DFT results

r2SCAN+U+rVV10 run on RbCuCl₃ (rubidium copper trichloride) (space group C2/c) finished: energy of formation = -1.4 eV/atom
r²SCAN run on Sr2ZrTiO6 (space group Fm-3m) finished: mean Bader charge (Sr) = 1.64 e, mean Bader charge (Zr) = 2.62 e, mean Bader charge (Ti) = 2.37 e, mean Bader charge (O) = -1.38 e
r2SCAN+U+rVV10 shifted to the HSE06 gap run on CsNiMnCl₆ (space group C2) finished: refractive index at long wavelengths = 1.82, electronic permittivity = 3.33, refractive index at 589 nm = 1.97, birefringence at long wavelengths = 0.221, birefringence at 589 nm = 0.523, onset of direct absorption at 1 per μm = 1.83 eV
r²SCAN run on Sc₃Co₂Si₂ (space group Pbcm) finished: mean Bader basin volume (Sc) = 11.5 Å³, mean Bader basin volume (Co) = 17.8 Å³, mean Bader basin volume (Si) = 21.2 Å³
r²SCAN run on Nb6CuGa (space group Pm-3) finished: mean Bader charge (Nb) = 0.31 e, mean Bader charge (Cu) = -0.93 e, mean Bader charge (Ga) = -0.91 e
r²SCAN run on Ag₂In₄Ga (space group C2/m) finished: volume = 23 Å³/atom
r²SCAN run on novgorodovaite (Ca₂(C₂O₄)Cl₂·2H₂O) finished: quadrupole coupling size (Cl) = 3.90 MHz, highest NQR line (Cl) = 2.19 MHz
r2SCAN+rVV10 shifted to the HSE06 gap run on In₄AsP₃ (space group Amm2) finished: calculated onset above band gap = 0.07 eV, onset of direct absorption at 10 per μm = 2.50 eV, direct absorption at 589 nm = 6.0 per μm, efficiency of an ideal solar cell 0.5 μm thick by direct absorption = 30.1 %